Calculated properties

| compound | system | functional | remark | result |
|---|---|---|---|---|
| an interstitial H2 molecule in amorphous In-Ga-Zn oxide (In:Ga:Zn = 5:1:3) | mean over sites beside voids | r2SCAN | a learned potential made the glass; not checked against measurements | lowest single-hop barrier for H<sub>2</sub> dissociation into a metal-bound H and a hydroxyl in charge state 0 0.42 eV; lowest single-hop migration barrier of H<sub>2</sub> in charge state 0 1.23 eV |
| two H trapped at one O vacancy in amorphous In–Ga–Zn–O with an In:Ga:Zn cation ratio of 1:4:1 | averaged over sites | HSE06 | a learned potential made the glass; not checked against measurements | min. hopping barrier (single hop), H moving among metals, charge state 0 0.91 eV; lowest single-step barrier from two metal-bound H atoms to one metal-bound H and a hydroxyl in charge state 0 1.11 eV; smallest single-jump barrier from two H on metal atoms to molecular H<sub>2</sub> in the 0 charge state 1.46 eV |
| H_i defect in amorphous In-Zn oxide, cation ratio In:Zn = 1:2 | site-averaged (3 sites) with 2 In + 1 Zn in the surrounding shell | HSE06 | a learned potential made the glass; not checked against measurements; in r2SCAN it would probably ionise first at some sites; a larger cell would probably lower r2SCAN's barrier at some sites | min. hopping barrier (single hop), H moving among metals, charge state -1 0.51 eV |
| oxygen vacancy in amorphous Ga–Zn–O (Ga:Zn = 1:1) | mean over 15 sampled sites, local environment of O: 2 Ga + 1 Zn | HSE06 | a learned potential made the glass; not checked against measurements | lowest single-hop vacancy migration barrier, charge +2 0.79 eV |
| an O vacancy in amorphous In-Ga-Zn oxide (In:Ga:Zn = 4:2:3) | mean over 3 sites with 2 In + 1 Ga + 1 Zn around the O site | HSE06 | a learned potential made the glass; not checked against measurements | lowest single-hop vacancy migration barrier, charge +2 0.50 eV |
| V_O+H complex in a-InGaO with In:Ga = 1:5 | averaged over sites | HISS | a learned potential made the glass; not checked against measurements | min. hopping barrier (single hop), H moving among metals, charge state +1 1.61 eV; min. single-hop energy barrier for hydroxyl formation from H bound to metal, charge state +1 1.59 eV |
| O-site H (H_O) in a low-density amorphous InGaZnO<sub>4</sub> model (5.53 g/cm³) | averaged over sites | DD-PBE0 | a learned potential made the glass; not checked against measurements | min. hopping barrier (single hop), H moving among metals, charge state +1 1.49 eV; min. single-hop energy barrier for hydroxyl formation from H bound to metal, charge state +1 1.22 eV |
| O vacancy occupied by a single H atom in amorphous In-Ga-Zn-O (In:Ga:Zn = 3:1:2) | average over 3 sites with 3 In around the site | HSE06 | a learned potential made the glass; not checked against measurements; in r2SCAN it would probably ionise first at some sites | min. single-hop energy barrier for hydroxyl formation from H bound to metal, charge state +1 1.40 eV |